First-principles data

At the DFT-r2SCAN level, BaCa2LaIr (P4/mmm) shows a stiffness matrix element C11 of 56.2 GPa, a stiffness matrix element C12 of 14.4 GPa, a stiffness matrix element C13 of 18.8 GPa, a stiffness matrix element C33 of 96.1 GPa, a stiffness matrix element C44 of 17.0 GPa and a stiffness matrix element C66 of 9.5 GPa.